{"formula": "gaseous TaF4(SMe)", "case": "name: tetrafluoro(methanethiolato)tantalum", "xc": "ωB97X-D3(BJ)", "ZPE [eV]": 1.326}